the reaction MoCl* → Mo* + Cl* on Mo(111)
functional: rev-vdW-DF2
d(Mo–Cl) at the transition state for the bond being cleaved: 3.20 Å
magnitude of the imaginary frequency at the transition state in the rigid-slab approximation: 42 cm-1
net Bader charge of the adsorbate at the transition state: -0.72 e
ZPE(TS) − ZPE(reactant state): -0.01 eV

InP, Rh-for-In substitution (Rh$_\text{In}$)
functional: r2SCAN+rVV10 with HSE06 band edges
remark: unreliable, as a larger cell changes the relaxation energy greatly
mean phonon energy E$_{ph}$ for capture of an electron by the +1 charge state: 23 meV

non-crystalline In–Ga–Zn oxide with [In]:[Ga]:[Zn] = 2:3:1, O atom (bonded to 3 Ga; 3.59 Å from the defect) at an O vacancy (charge 0; the missing O was bonded to 2 In and 1 Ga; nearest metals In at 2.2 Å, In at 2.3 Å, Ga at 2.9 Å, In at 3.0 Å and Zn at 3.4 Å)
functional: r2SCAN
remark: such values missed their lab check; a learned potential made the glass; it may ionize in a larger cell
¹⁷O C_Q: 5.43 MHz
EFG tensor asymmetry: 0.32

clean W(110) surface, reaction Hf(NMe2)4 → C8H23HfN4* + H* (by C-H scission; Hf(NMe2)4 = tetrakis(dimethylamido)hafnium) at a full inhibitor layer of hexafluoroacetylacetone (enol) (bound by Hhfac → C5HO2F6* + ½ H2; 2.0 per nm²), less one molecule per cell,, supercell area of 1.48 nm²
functional: optB88-vdW//r2SCAN+rVV10
remark: not checked against measurements
transition-state energy relative to the separated reactants: -0.76 eV
energy barrier with respect to the adsorbed state: 0.71 eV
E$_{TS}$(inhibited) − E$_{TS}$(uninhibited), each at its best site: 2.17 eV
reaction energy with the products still adsorbed, referenced to the separated reactants: -2.43 eV

cristobalite-like GeSe$_2$ [I$\bar{4}$2d, #122], Sb-for-Se substitution (Sb$_\text{Se}$)
functional: HSE06
remark: not checked against measurements
emission FWHM at 300 K for hole capture in charge state -1: 0.27 eV

gaseous TaEt2
functional: ωB97M-V//PBE0-D3(BJ)
ground-state spin multiplicity: 2

O_i in a-InGaZnO$_4$ (quench rate 270 K/ps), at a site where it rests at charge 0 as a peroxide ion, with O bonded to In at 2.16 Å, In at 2.19 Å, Zn at 2.37 Å, and O bonded to Zn at 1.96 Å, Zn at 2.06 Å, Fermi level at the conduction band minimum, against ½O2
functional: r2SCAN
remark: a learned potential made the glass; not checked against measurements, and a related check on crystals missed; one site in one model
E^f (q = 0): 0.55 eV
E^f (q = -2): -0.97 eV

hexagonal La$_2$O$_3$ [P$\bar{3}$m1, #164], interstitial H atom (H$_\text{i}$), total magnetic moment 1 μB for q = 0 and 0 μB for q = -1, metastable configuration at q = 0
functional: HSE06
remark: one charge is never the lowest (negative U)
E(0/-) - E$_{VBM}$: 1.71 eV
E$_{CBM}$ - E(0/-): 3.53 eV